DFT results

Task: estimate the HSE06 result for a (110)-oriented surface of V₃Mo₂Pd [No. 123] (8.7-Å-thick slab).
Answer: density of states N(E) averaged over approximately E_F ± 0.2 eV 0.618 states/eV per atom